Computed values

| Compound | Symmetry | Method | Remark | Formation energy referenced to the P4/nmm phases of LaOCl and LuOCl [meV/atom] |
|---|---|---|---|---|
| LuLa3O4Cl4 | I4mm | DFT (PBE) | doubtful: the cell and its end members may not have kept one structure | 14.68 |